Calculated properties

According to LAK on r²SCAN geometries, an O atom (bonded to 2 Ga and 1 Zn; 3.54 Å from the defect) at interstitial H (charge -1; as H on metal; nearest metals Ga at 1.7 Å, Zn at 1.9 Å, Ga at 2.5 Å, Ga at 2.6 Å and Ga at 3.2 Å) in amorphous phase of In-Ga-Zn-O with 1:4:1 cation stoichiometry (remark: such values missed their lab check; a learned potential made the glass; usually not the lowest form at this charge) has a nuclear quadrupole coupling constant C_Q of ¹⁷O of 4.47 MHz.
According to ωB97M-V/SMD//B3LYP-D4 with 12 explicit outer waters and a learned potential's vibrations, the aqueous conversion of [Cd(SO4)2(H2O)4]²⁻ (octahedral, singlet, ligand bound by 2 sulfuryl O) to [Cd(SO4)2(H2O)5]²⁻ (pentagonal bipyramidal, singlet, ligand bound by 2 sulfuryl O) (balanced by liquid water; ligand, in any protonation state: sulfate) (remark: not checked against measurements; unsure by about 10 kJ/mol) has a standard Gibbs energy change (ΔG°, 25 °C) of 12.0 kJ/mol.
According to HSE06, Mo on Al's site in alpha-Al2O3 (space group R-3c) (charge 0, spin 3/2, about C3 symmetry, nucleus: Mo with 6 O at 2.03 to 2.08 Å, part of the defect and with the most spin) (remark: not checked against measurements) has a ⁹⁵Mo quadrupolar coupling constant C$_{Q}$ of -0.64 MHz and an electric field gradient asymmetry parameter of 0.00.
According to DD-r²SCAN, a Cd vacancy defect in zinc blende CdTe (space group F$\bar{4}$3m) (total magnetization (μB): 0 for q = 0, 1 for q = -1) (remark: one charge is never the lowest (negative U); one vibration describes it poorly; from an extrapolated curve; such barriers missed their lab check, and real ones can be far lower) has a non-radiative electron-capture barrier by Marcus theory, starting from charge state 0 of 0.00 eV, a ΔE$_{b}$ for hole capture, q = -1 (classical, from potential energy curves along the configuration coordinate) of 0.26 eV and a Marcus barrier for valence-band hole capture by the -1 charge state of 0.09 eV.
At the r²SCAN+rVV10 level, the reaction AsH2C(CH3)3(g) → AsHC(CH3)3* + H* (dissociative adsorption; AsHC(CH3)3 goes to the In atom and H to the Sb atom) at two bonded surface atoms (bare In and bare Sb) on clean InSb (110) (1.80 nm² supercell) shows a zero-point vibrational energy (ZPVE) correction to the barrier height, measured from the adsorbed state of -0.11 eV, a ZPE(TS) − ZPE(separated reactants) of -0.10 eV, a zero-point energy correction to the adsorption energy before reaction of 0.01 eV and a ZPE correction to the reaction energy, separated reactants → product of -0.04 eV.
According to binary-encounter-Bethe (BEB) theory on G0W0 levels//ωB97X-D3(BJ), gaseous InMeEt (name: ethyl(methyl)indium) (remark: not checked against measurements) has a rate coefficient for ionization by electron impact (Maxwell–Boltzmann distribution, k_BT_e = 2 eV) of 9.7e-16 m³/s, a rate coefficient for ionization by electron impact (Maxwell–Boltzmann distribution, k_BT_e = 3 eV) of 5.2e-15 m³/s, a rate coefficient for ionization by electron impact (Maxwell–Boltzmann distribution, k_BT_e = 5 eV) of 2.6e-14 m³/s and a rate coefficient for ionization by electron impact (Maxwell–Boltzmann distribution, k_BT_e = 10 eV) of 1.1e-13 m³/s.
At the RPBE on r²SCAN+rVV10 geometries level, a shorted capacitor of polar (Pca21) HfO2 (001) between NiO2-ended LaNiO3(001) electrodes (8 cation planes thick, cubic perovskite LaNiO3 strained to fit the film, abrupt single-domain model, polarization counted from cubic fluorite) (remark: the same calculation in r2SCAN+rVV10 missed its lab check; the electrode is strained by up to 6.6%; an electrode reconstructed; sensitive to spin; a band edge is near the Fermi level in r2SCAN+rVV10, so carriers may spill into the film; includes any change in the interface's bonding) shows a switching-induced shift of the electron injection barrier (P away from minus toward the electrode) of 0.05 eV.
At the r²SCAN on HSE06 geometries level, a pair made of a Ge-on-Y substitution and a Ge-on-Y substitution in C-type O$_{3}$Y$_{2}$ (charge +1, spin 1/2, on the Y site with 6 O at a mean 2.28 Å and the Y site with 6 O at a mean 2.28 Å, about C1 symmetry, nucleus: Y with 6 O at 2.22 to 2.48 Å, 3.69 Å from the atom with the most spin) (remark: this charge is never the stable one; the isotropic part lacks core polarization) shows an isotropic HFCC of ⁸⁹Y of -8.00 MHz and a ⁸⁹Y uniaxial hyperfine constant (A∥ − a$_{iso}$)/2 of -0.79 MHz.
According to transition-state theory on HSE06-D3(BJ)//r²SCAN+rVV10 with a ωB97M-V cluster correction, the etch step (*C)3CH + CH3(g) → (*C)3C• + CH4(g) (CH3• taking H) on diamond(111), with one H on each top C atom (0.88 nm² cell) (remark: r2SCAN+rVV10 missed its lab check on barriers; semilocal DFT tends to lower or remove radicals' barriers) has a log10 of the rate of passage through the TS in s⁻¹ per free site from the gas-phase reactant at 1 Torr and 25 °C of -2.9, a log10 of the rate of passage through the TS in s⁻¹ per free site from the gas-phase reactant at 1 Torr and 250 °C of 0.0, a log10 of the rate of passage through the TS in s⁻¹ per free site from the gas-phase reactant at 1 Torr and 600 °C of 1.7 and a log base 10 of the per-second reaction rate constant of the adsorbed species at 25 °C of 4.0.
According to harmonic transition-state theory on rev-vdW-DF2, the surface reaction SiBr$_{2}$CH$_{3}$_ads → SiBrCH$_{3}$_ads + Br_ads on tetragonal MoSi$_{2}$(110) terminated by both Mo and Si atoms (remark: this method missed its lab check on barriers; no saddle, and the path may rise further) has a log10(k$_{1}$/s⁻¹), forward step, T = 200 °C of 11.4, a log10(k$_{1}$/s⁻¹), forward step, T = 300 °C of 11.7, a log10(k$_{1}$/s⁻¹), forward step, T = 400 °C of 11.9 and a log10 of the site-normalized backward rate constant in s⁻¹ at unit coverages, 300 °C of 12.3.
According to PBEsol on rescaled r²SCAN geometries, Cl bound to the C vacancy in hexagonal CW (space group P$\bar{6}$m2) (Cl coordinated by 6 W and 8 C, vacancy formation energy included, Cl from HCl releasing H$_{2}$, removed C referenced to elemental C) (remark: not checked against measurements) has a solution energy without ZPE correction of 3.96 eV and a solution energy with zero-point vibrational energy (ZPVE) evaluated at the r2SCAN level of 3.99 eV.
According to HSE06, Zn on Si's site near the interface of pseudomorphic Si0.75Ge0.25 on Si(001) (interface 1, 2.0 Å into Si$_{0.75}$Ge$_{0.25}$, 4×Si coordination) (remark: one site in one model; this method missed its lab check) has a vertical CTL from q = 0 to q = -1 with respect to the Si$_{0.75}$Ge$_{0.25}$ VBM of 0.10 eV, a Franck-Condon relaxation energy in charge state -1 after the vertical transition from 0 of 0.05 eV and a ΔQ = (Σ m$_{i}$ ΔR_i²)^½ between charge states 0 and -1 of 1.2 amu^½ Å.
At the RPBE//r²SCAN+rVV10 level, the etch step *RuO2 + *Cl → RuO2Cl(g) (the Ru is an adatom, and takes Cl from the terrace) on (10$\bar{1}$0) surface of ruthenium carrying 1.1 Cl per nm² on the terrace (0.92 nm² supercell) (remark: not checked against measurements; its electronic state is in doubt; r2SCAN+rVV10's magnetism here may be an artefact; the open-shell product is less sure) shows a max_(i<j) (E$_{j}$ − E$_{i}$) along the reaction path, including desorption of 5.20 eV.
According to ωB97X-D3(BJ), the product complex of the gas-phase protolysis IrF6 + CH3C(O)OH → Ir(CH3C(O)O)F5 + HF (quartet) has an Ir–F separation for the bond that undergoes scission in the reaction of 3.75 angstrom, a Mayer bond order (MBO) of the Ir–F bond cleaved during the reaction of 0.00, a H–O separation for the bond that undergoes scission in the reaction of 2.82 angstrom, a Mayer bond order (MBO) of the H–O bond cleaved during the reaction of 0.00, a d(Ir–O) for the bond formed by the reaction of 2.05 angstrom and a Mayer bond order of the Ir–O bond formed in the reaction of 0.49.
According to PBEsol ΔSCF on HSE06 geometries, a Si atom (bonded to 4 O at 1.58 to 1.81 Å; 3.9 Å from the defect's centre; 3.0 Å into the amorphous SiO2 from the interface) at an O vacancy (charge +1; spin moment 1 μB; 4.6 Å into the amorphous SiO2 from the interface) in a stack of SiO2 on 4H-SiC(1-100) (remark: atoms' shifts narrowly missed their lab check; one small model of the interface; atoms move off their sites; the frozen core made Si's shifts 12% too large in test molecules; not converged with the cell's size) has a Si 2p core-level shift in the initial-state approximation, with respect to the same atom in the absence of the defect of 0.94 eV.
According to r²SCAN molecular dynamics, a recoiling As atom in InGaAs2 (CuAu-ordered zinc blende structure, bonded to 2 Ga and 2 In, 144-atom cell at 0 K, kicked about 3° off [-1-1-1], 2° from pointing at a bonded neighbour, on a line that passes 0.1 Å from the In atom 2.6 Å ahead, one trajectory after a recoil of 11.9 eV) has a minimum Ga–In distance reached in the cell of 2.69 angstrom and a closest approach between any two indium atoms in the cell of 2.70 angstrom.
At the HSE06 level, a Cr interstitial in ordered Hf$_{0.5}$Zr$_{0.5}$O$_{2}$ (space group P2$_{1}$) (chemically ordered alloy) (remark: a lower state may be missing; less sure for a partly filled d or f shell; an unsure finite-size correction; the host's gap may be too narrow; this method missed its lab check) shows a transition level (+5/+4) above E$_{v}$ of 0.32 eV and a transition level (+5/+4) below E$_{c}$ of 5.41 eV.
According to r2SCAN, an O atom (bonded to 3 In and 1 Zn at 1.92 to 2.22 Å) in amorphous InZnO_x (In/Zn = 5/1) (defect-free, melt-quenched sample 4) (remark: such values missed their lab check; a learned potential made the glass) has a nuclear quadrupole coupling constant C_Q of ¹⁷O of -2.03 MHz and a quadrupolar asymmetry parameter η$_{Q}$ of 0.87.
According to r²SCAN+rVV10//rev-vdW-DF2, PtF$_{6}$/PtSi(011) (b < a < c setting, Si-terminated) with 2.5 H/nm² preadsorbed (supercell area of 1.58 nm²) (remark: the same calculation in rev-vdW-DF2 missed its lab check on clean surfaces; it may split as it lands) has an E$_{ads}$ (negative if bound) of -7.32 eV.
According to B3LYP-D4/C-PCM, the fourth transition state for breaking the Si-N bond of SiF$_{3}$-NHSiF$_{3}$ by water with H$_{3}$PO$_{4}$ assisting, in aqueous solution, with SiF$_{3}$-NHSiF$_{3}$ as a cluster model of silicon nitride (3 further explicit waters, etchant at 1 mol/L, associative path; at this point: H transfer) has a Si–N distance to the leaving group of 2.040 angstrom and an imaginary frequency magnitude of 262 cm-1.
According to r²SCAN+rVV10, an O interstitial in stibnite S$_{3}$Sb$_{2}$ (space group Pnma) has a net atomic charge of O from Bader analysis, defect charge state +4 of -1.25 e, a net atomic charge of O from Bader analysis, defect charge state 0 of -1.21 e and a net atomic charge of O from Bader analysis, defect charge state -2 of -1.29 e.
According to r²SCAN ΔSCF on r²SCAN+rVV10 geometries, a C atom (bonded to 2 H and 2 C; one of 2 alike) of intact adsorbed BuNH2 on amorphous SiO$_{2}$ with 4.1 F atoms/nm² (surface coverage 0.69 nm⁻²) (remark: its lab check passed, but had no case like this; one small patch, and a learned potential made the glass; the surface is metastable, as it has a lower form) has a C 1s core ionization energy (relative to the vacuum level of the surface with no adsorbate, calibrated using one experimental peak) of 291.10 eV.
According to RPBE, H transport along the Σ5 (001) twist grain boundary in fcc Rh (remark: the same calculation in r2SCAN missed its lab check) has a relative energy of substitutional H, referenced to the most stable H state there of 0.93 eV and an energy of the H interstitial relative to the lowest-energy H configuration there of 0.00 eV.
According to HSE06, a pair made of substitutional Au and a Li interstitial in diamond cubic Si (charge -1, spin 1/2, about C1 symmetry, nucleus: Si with 3 Si at 2.32 to 2.36 Å, 1 Au at 2.41 Å and 1 Li at 2.69 Å, 3.81 Å from the atom with the most spin) (remark: rough, as it's sensitive to the k-mesh; the isotropic part lacks core polarization) has an A$_{iso}$(²⁹Si) of -29.2 MHz and an axial spin-dipolar term b of the ²⁹Si A-tensor (A∥ = a$_{iso}$ + 2b) of -7.52 MHz.